Q: What does r2SCAN give for Ni₂ThGe₂ (I4/mmm, no. 139)?
A: The volume per atom is 16.8 Å^3/atom.

Q: What does r2SCAN give for TiAl₄O₈ (C2/m, no. 12)?
A: The volume per atom is 10.2 Å^3/atom.